bixbyite In₂O₃, Os on the In site, on the In site with 6 O neighbours at a mean 2.18 Å, net spin 3 μB at charge +2 and 2 μB at charge +1
functional: HISS
mass-weighted displacement ΔQ between charge states +2 and +1: 1.61 amu^½ Å
largest atomic displacement between the +2 and +1 charge states: 0.11 Å

zero-bias MIM junction of FE ZrO₂(001) (Pca2_1) with W(110) on both sides, 8 cation planes thick, bcc W strained to fit the film, abrupt single-domain model, polarization counted from cubic fluorite, with 1/2 O removed for each outermost cation at its top interface, polarized away from the top interface, at the interface that the polarization points toward
functional: r²SCAN+rVV10
remark: not checked against measurements
interfacial O–W contact density (O in the film, W in the electrode): 8.8 per nm²
shortest O(film)–W(electrode) distance: 2.01 Å
average length of interfacial contacts between O atoms of the film and W atoms of the electrode: 2.08 Å
interfacial Zr–W contact density (Zr in the film, W in the electrode): 28.8 per nm²
shortest Zr(film)–W(electrode) distance: 2.83 Å
average length of interfacial contacts between Zr atoms of the film and W atoms of the electrode: 3.25 Å

the reaction Si(CH3)3(OCH(CH2N(CH3)2)(CH3))* → Si(CH3)2(OCH(CH2N(CH3)2)(CH3))* + CH3* on Cu(111)
functional: rev-vdW-DF2
remark: not checked against measurements
ΔrE for separately adsorbed species: 0.41 eV

non-crystalline In–Ga–Zn oxide with [In]:[Ga]:[Zn] = 3:1:1, O atom (bonded to 2 In, 1 Ga and 1 Zn; 2.73 Å from the defect) at an O vacancy with one H 3.6 Å away (charge -1; as H on metal; the missing O was bonded to 2 In and 1 Zn; the metals nearest to the vacant site are In at 1.6 Å, In at 2.1 Å, In at 2.2 Å, Zn at 2.6 Å and Zn at 3.1 Å)
functional: DFT (r2SCAN)
remark: such values missed their lab check; a learned potential made the glass; it may ionize in a larger cell; metals trap two of the electrons, and in HSE06 such forms are almost never as stable as charge +1
oxygen-17 quadrupolar coupling C_Q: -2.10 MHz
quadrupolar asymmetry parameter ηQ: 0.72

orthorhombic MoN in Pnma, interstitial B, B takes a site of N and pushes that atom out, under 1 bar each of B2H6 and H2, if no compound forms
functional: r²SCAN+rVV10 on rescaled r²SCAN geometries
remark: not checked against measurements; the defect's cell may have distorted, which slightly raises its energy
base-10 logarithm of the solid solubility of boron at 100 °C in atoms per matrix atom: -40.3
base-10 logarithm of the solid solubility of boron at 400 °C in atoms per matrix atom: -20.0
base-10 logarithm of the solid solubility of boron at 800 °C in atoms per matrix atom: -10.5

β-Ga2O3 in C2/m, Be on Ga's site next to Ti on Ga's site, in its lowest form at each charge
functional: DFT (r2SCAN)
remark: its two charges lie on unlike sites or axes; one charge would lose its carrier to a band; not checked against measurements
(-1/0) acceptor level above the valence band: 3.51 eV
rate of change with pressure of ET − EV for the (0/-1) level: 18 meV/GPa
pressure derivative of the (0/-1) level depth below the conduction-band minimum: 27 meV/GPa

rhombohedral perovskite AlLaO₃, interstitial Fe
functional: DFT (r2SCAN)
remark: a lower state may be missing
no. of unpaired electrons for defect charge +3: 3
no. of unpaired electrons for defect charge +2: 2
no. of unpaired electrons for defect charge +1: 1
no. of unpaired electrons for defect charge 0: 0.0
m_loc(Fe), q = +3, PAW-sphere projection: 2.46 μB
m_loc(Fe), q = +2, PAW-sphere projection: 1.82 μB

protonolysis reaction W(OH)₃Cl₂(g) + H₂O(g) → W(OH)₄Cl(g) + HCl(g)
functional: r²SCAN-D4//ωB97X-D3(BJ)
remark: the same calculation in ωB97M-V missed its lab check on transition metals' reaction enthalpies; strong spin-orbit coupling is left out
enthalpy change from reactants to products at 298 K: 13.8 kJ mol⁻¹

orthorhombic TiSi in Pnma, Pt on the Ti site
functional: RPBE on r²SCAN geometries
remark: not checked against measurements
solution energy of Pt relative to bulk Pt and bulk Ti: 1.78 eV

Ge(111) surface with each topmost Ge atom bonded to one H atom, etch step (*Ge)SiH3 → *GeH + SiH2(g) (SiH2 leaving), 1.25 nm² cell
functional: r²SCAN+rVV10
zero-point energy change of reaction, to the separated products: -0.16 eV

tantalum replacing one cobalt atom in the outermost layer of the (110) surface of CoSi₂ terminated by cobalt and silicon
functional: BEEF-vdW on rescaled rev-vdW-DF2 geometries
remark: the same calculation in rev-vdW-DF2 missed its lab check on pure metals
substitution energy of Ta for Co relative to solid Ta and ferromagnetic bulk Co: 1.33 eV

aqueous equilibrium [Sn(SO4)(H2O)3] + SO4²⁻ ⇌ [Sn(SO4)2(H2O)2]²⁻ + H2O, ligand, in any protonation state: sulfate
functional: PBE0-D3(BJ)/SMD//B3LYP-D4 with 12 explicit outer waters
remark: the same calculation in ωB97M-V/SMD missed its lab check; the method's mean absolute error on like measurements is 3.3 log units
log10 K_assoc at T = 25 °C: -0.4

sublimation 1/3 Ag3(C5ClF6N2)3(s) → AgC5ClF6N2(g) (C5ClF6N2 has SMILES FC(F)(F)c1n[n-]c(C(F)(F)F)c1Cl), molecular crystal, space group Pbca, 8 formula units per primitive cell, an ordered model of a disordered crystal
functional: rev-vdW-DF2
remark: this method missed its lab check on differences between like compounds; this functional's sublimation energies depend on the pseudopotentials
E_sub (no ZPE or thermal corrections): 250.9 kJ mol⁻¹
Δ_subH at 298 K (approximated by static Δ_subE − 2RT): 246.0 kJ mol⁻¹

aqueous oxidation of the Si-H bond of SiH2(CH3)-H (a cluster model of hydrogen-rich SiC or SiCO) by H2O2, 3 further explicit waters, etchant at 1 mol/L, an alternative to the lowest path found, multistep oxidation
functional: DLPNO-CCSD(T)/CBS//B3LYP-D4 plus ωB97M-V/SMD solvation
remark: this method missed its lab check
activation free energy at 25 °C (largest rise from the reactants or any earlier minimum): 149.9 kJ mol⁻¹

gaseous GeMe2Cl, name: chlorodimethylgermanium
functional: G0W0@ωB97X-D3(BJ)//ωB97X-D3(BJ)
remark: not checked against measurements
binding energy of occupied level 13, counted from the highest, with levels of like energy grouped: 22.6 eV
binding energy of occupied level 14, counted from the highest, with levels of like energy grouped: 23.0 eV
binding energy of occupied level 15, counted from the highest, with levels of like energy grouped: 24.5 eV

amorphous InGaZnO₄ surface carrying 6.9 × 10¹⁴ OH/cm², band of the bend of OH bonded to Ga and W (the highest in wavenumber of 3 such; 2 modes per cell) at the reacting site after the step O-WF5* + H2O → O-WF4(OH)* + HF (earlier: WF6 binds at O-H and loses F as HF), 1.2 nm² cell
functional: rev-vdW-DF2
remark: such values missed their lab check in r2SCAN+rVV10; one small patch, and a learned potential made the glass; the product may have lower forms
intensity-weighted ⟨ν̃_harm⟩: 913 cm⁻¹

baddeleyite-type HfO₂, complex of Ta on the Hf site and Ba on the Hf site, charge -1, atom: O with 1 Ta at 1.93 Å, 1 Hf at 1.97 Å, 1 O at 2.32 Å and 1 Ba at 2.36 Å, 1.9 Å from the defect
functional: PBEsol ΔSCF on r²SCAN geometries
remark: such values missed their lab check
O 1s binding energy shift with respect to the corresponding site in the pristine bulk: -0.21 eV
O 1s core-level shift with respect to the site-averaged pristine bulk value: -0.45 eV

amorphous Si₂N₂O surface with 1.7 NH₂/nm², 3.4 OH/nm² and 3.4 NH/nm², etch step (*N)(*O)2Si(OH) + H2O(g) → (*O)2Si(OH)2 + *NH (H2O breaking the Si-N back bond, with a neighbouring group of the surface as the proton's relay), at the Si that starts bonded to O at 1.62, O at 1.63, O at 1.63 and N at 1.71 Å, whose 1.71 Å bond breaks, 1.18 nm² cell
functional: r²SCAN+rVV10
remark: its edge-sharing tetrahedra may be unusually reactive; one patch of a glass that a learned potential made; one site of one small amorphous model; the surface is metastable, as it has a lower form
ΔZPE_rxn (separated reactants → product): 0.14 eV

non-crystalline In–Ga–Zn oxide with [In]:[Ga]:[Zn] = 1:1:2, O atom (bonded to 2 In, 1 Ga and 1 Zn; 2.99 Å from the defect) at an O vacancy with one H 3.1 Å away (charge -1; as H on metal; the missing O was bonded to 1 In, 1 Ga and 2 Zn; the metals nearest to the vacant site are In at 1.7 Å, In at 2.1 Å, Zn at 2.2 Å, Ga at 2.7 Å and Zn at 3.2 Å)
functional: DFT (r2SCAN)
remark: not checked against measurements; a learned potential made the glass; metals trap two of the electrons, and in HSE06 such forms are almost never as stable as charge +1; includes a lasting rearrangement of the glass; without the cell's charged background, about 0.2 eV higher per unit of positive charge; with the core hole its sign may differ
O 1s BE shift (initial state only) vs. mean O BE of the defect-free film: 0.07 eV
initial-state O 1s core-level binding energy shift relative to the same atom in the defect-free structure: 0.29 eV

metathesis reaction VOCl₃ + SiH(CH₃)₃ → VH(O)Cl₂ + SiCl(CH₃)₃ in the gas phase
functional: ωB97X-D3(BJ)
ΔrS(298 K, 1 bar): 14.0 J/(mol K)
zero-point energy correction to the reaction enthalpy: -3.2 kJ mol⁻¹

Nb3Al in Pm-3n, free-standing 0.64 nm thick (110) film, 7 atomic layers, both faces Nb-terminated and cut 0.92 Å above the next Al layer, 300 K, current along [1-10]
functional: RPBE on rescaled r²SCAN geometries
remark: not checked against measurements
ballistic Landauer conductance per unit width at μ − EF = -0.2 eV: 5.70 G₀/nm
ballistic Landauer conductance per unit width at μ − EF = -0.1 eV: 4.81 G₀/nm
ballistic Landauer conductance per unit width at μ − EF = +0.1 eV: 3.19 G₀/nm
ballistic Landauer conductance per unit width at μ − EF = +0.2 eV: 3.74 G₀/nm

the reactant complex of the gas-phase protolysis RhF6 + CH3OH → Rh(CH3O)F5 + HF, quartet
functional: PW6B95-D3(BJ)//ωB97X-D3(BJ)
remark: not checked against measurements
H − H(separated reactants) at 298 K: -131.9 kJ mol⁻¹

diamond (C), complex of Be at a substitutional site and Al at a substitutional site, charge -1, atom: Be with 6 C at 1.62 to 1.93 Å and 1 Al at 1.96 Å, part of the defect
functional: HSE06 ΔSCF on r²SCAN geometries
remark: such values missed their lab check, which had only other elements; one k-point can split like atoms by about 0.3 eV
ΔEB(Be 1s) relative to Be_C (q = -2): 5.65 eV

Zn/Si co-substituted wurtzite Al₀.₆₇Sc₀.₃₃N with cation-site fractions of 8.33% Zn and 8.33% Si, stress-free, one quasi-random Al24Sc16Si4Zn4N48 cell
functional: HSE06 on r²SCAN+rVV10 geometries
remark: this method missed its lab check
calculated band gap (counting any defect levels): 3.7 eV

CF2 adsorbed on Rh(100)
functional: RPBE//rev-vdW-DF2
remark: the same calculation in rev-vdW-DF2 missed its lab check
formation energy referenced to gas-phase HF, CH₄ and H₂: 2.39 eV

CO adsorbed on Si-terminated PtSi(011) (axes b < a < c) precovered with 12.7 Pt per nm², 1.58 nm² cell
functional: optB88-vdW//rev-vdW-DF2
remark: the same calculation in rev-vdW-DF2 missed its lab check on clean surfaces; the surface itself rearranges; the layer rearranges into a lower form than its reference; an adsorbed state may be short-lived; the layer has a lower arrangement that the search missed; the layer is metastable
adsorption energy E_ads (negative = bound): -1.80 eV
change in adsorption energy relative to the clean surface (positive = weaker binding): -1.19 eV

reaction MoCp(CO)2(NO)* → Mo(CO)2(NO)* + (Cp)* on Mo(321) precovered with 10.8 H per nm², 1.67 nm² cell
functional: optB88-vdW//rev-vdW-DF2
remark: the same calculation in rev-vdW-DF2 missed its lab check on clean surfaces' barriers; the barrier may be far too high, as the path may not begin at the reactant's lowest pose; only an estimate, as no saddle converged
ETS − E(gas-phase reactant): -1.62 eV

α-cristobalite SiO2(101) with 4.9 single silanols per nm², band of the bend of OH bonded to Ga (2 modes per cell) at the reacting site before the step Ga-O-H* + HfCl4 → Ga-O-HfCl3* + HCl (earlier: GaMe3 binds at O-H and loses Me as CH4, then H2O replaces the grafted group's Me with OH, releasing CH4 (twice)), 1.6 nm² cell
functional: rev-vdW-DF2
remark: such values missed their lab check in r2SCAN+rVV10
intensity-weighted ⟨ν̃_harm⟩: 880 cm⁻¹

a shorted capacitor of tetragonal (P4mm) KNbO3 (001) between VN(001) electrodes, 16 cation planes thick, ending in NbO2 below and KO above, rock-salt VN strained to fit the film, started as one domain, polarized toward the top interface, polarity named as it started, planes counted from the interface that the polarization points away from
functional: r²SCAN+rVV10
remark: not checked against measurements; the film split into two opposed domains, so its polarization and field are only means
cation ⟨q_Bader⟩ in cation layer 7: 2.80 e
cation ⟨q_Bader⟩ in cation layer 8: 0.83 e
cation ⟨q_Bader⟩ in cation layer 9: 2.79 e
cation ⟨q_Bader⟩ in cation layer 10: 0.83 e
cation ⟨q_Bader⟩ in cation layer 11: 2.80 e
cation ⟨q_Bader⟩ in cation layer 12: 0.83 e

SiCl₄* dissociation to SiCl₃* and Cl* on the Ni/Si-terminated NiSi(111) surface at a preadsorbed CO coverage of 6.9 nm⁻², 1.16 nm² cell
functional: harmonic transition-state theory on r²SCAN+rVV10//rev-vdW-DF2
remark: the same calculation in rev-vdW-DF2 missed its lab check on clean surfaces' barriers; the surface itself rearranges; may be too fast, as any rise to the separated fragments isn't counted
log10 of the rate constant of the forward reaction in s⁻¹ at 200 °C: -7.4
log10 of the rate constant of the forward reaction in s⁻¹ at 300 °C: -4.0
log10 of the rate constant of the forward reaction in s⁻¹ at 400 °C: -1.7
log₁₀ of the reaction probability per gas-surface collision at 300 °C, without blocking by the layer: -15.3

zinc-blende CdTe in F-43m, vacancy of Te, charge +2, atom: Te with 4 Cd at 2.76 to 2.88 Å, 4.7 Å from the defect
functional: PBEsol ΔSCF on r²SCAN geometries
remark: such values missed their lab check, which had only other elements
Te 3d core-electron binding energy shift (ΔCEBE) relative to the pristine lattice: 0.55 eV

TiCpCl3 adsorbed on Al-terminated γ-TiAl(110) precovered with 7.3 Cl per nm², 1.37 nm² cell
functional: rev-vdW-DF2
remark: this method missed its lab check on clean surfaces; the surface itself rearranges; the layer rearranges into a lower form than its reference; the search may have missed a lower arrangement of the layer; may include a further rebuilding of the surface; the layer is metastable
adsorption energy E_ads (negative = bound): -1.09 eV
change in adsorption energy relative to the clean surface (positive = weaker binding): -0.16 eV